crystal; case; method; remark; nuclear quadrupole coupling constant C_Q of ¹⁷O [MHz]
InGaZnO4 (amorphous); "O atom (bonded to 2 In and 2 Zn; 3.95 Å from the defect) at interstitial H (charge -1; as a hydroxyl; nearest metals Zn at 2.1 Å, Ga at 2.4 Å, In at 2.5 Å, Zn at 2.6 Å and Zn at 2.7 Å)"; HSE06 on r2SCAN geometries; "such values missed their lab check; a learned potential made the glass; metals trap two of the electrons, and in HSE06 such forms are almost never as stable as charge +1; includes a lasting rearrangement of the glass"; 2.80